Calculated properties

r²SCAN+rVV10 run on CsHoCoSe3 (Cmcm) finished: vibrational free energy (50 K) = 22 meV/atom, vibrational free energy (100 K) = 16 meV/atom, vibrational free energy (200 K) = -11 meV/atom, vibrational free energy (298 K) = -49 meV/atom, vibrational free energy (600 K) = -209 meV/atom, vibrational free energy (1000 K) = -481 meV/atom
r²SCAN+rVV10 run on ordered Ga0.5Al0.5Bi (R3m) finished: vibrational free energy (50 K) = 25 meV/atom, vibrational free energy (100 K) = 18 meV/atom, vibrational free energy (200 K) = -9 meV/atom, vibrational free energy (298 K) = -46 meV/atom, vibrational free energy (600 K) = -205 meV/atom, vibrational free energy (1000 K) = -474 meV/atom